{"formula": "trimethylsilylated α-cristobalite SiO2(101) (2.4 OSiMe3/nm², 2.4 OH/nm²)", "case": "C atom (bonded to 3 H and C; one of 3 alike) of intact adsorbed AlEt3, coverage 0.61 × 10¹⁴ cm⁻²", "xc": "r2SCAN ΔSCF on r2SCAN+rVV10 geometries", "remark": "its lab check passed, but had no case like this; one of several forms of this termination", "C 1s BE (vs. E_vac of the adsorbate-free surface, one-point calibration to experiment) [eV]": 288.92}
{"formula": "Si-N bond breaking in silicon nitride (modeled by the cluster SiF3-N(SiH3)2) by an aqueous etchant of HF plus HCl", "case": "associative route in 1 M pre-associated etchant with 3 extra explicit solvent waters", "xc": "ωB97M-V/SMD//B3LYP-D4", "remark": "this method missed its lab check", "electronic energy change on forming the reactant complex from the isolated reactants [kJ/mol]": -30.7, "electronic energy of the first saddle point (Si–F bond formation) measured from the separated reactants [kJ/mol]": -30.0, "electronic energy of intermediate 1 (adduct) referenced to the infinitely separated reactants [kJ/mol]": -58.2, "second-step (H transfer) transition-state electronic energy relative to the reactants at infinite separation [kJ/mol]": -38.8, "electronic energy of the second intermediate (adduct) relative to the isolated reactants [kJ/mol]": -79.2, "electronic energy of the third transition state relative to the separated reactants (Si-O forms and H transfer) [kJ/mol]": -70.7}